Q: What does harmonic transition-state theory on r²SCAN+rVV10//rev-vdW-DF2 give for the dissociation of adsorbed SiH4 into adsorbed SiH3 and H on Cl-precovered Mo(321) (7.2 Cl atoms per nm²) (1.11 nm² cell) (remark: the same calculation in rev-vdW-DF2 missed its lab check on clean surfaces' barriers)?
A: The base-10 logarithm of the per-site reverse rate constant in s⁻¹ at 300 °C and unit coverages is -1.6 and the log10 of the reactive sticking coefficient at 300 °C, neglecting site blocking by the layer is 0.0.

Task: estimate the harmonic transition-state theory on RPBE//rev-vdW-DF2 result for the splitting of surface-bound CH3CH2I into surface-bound C2H5 and one iodine adatom on iridium (111) precovered with methylcyclopentadienyl at an areal density of 1.9 nm⁻² (1.61 nm² cell) (remark: further bonds break past the saddle).
Answer: base-10 logarithm of the per-site reverse rate constant in s⁻¹ at 300 °C and unit coverages 0.2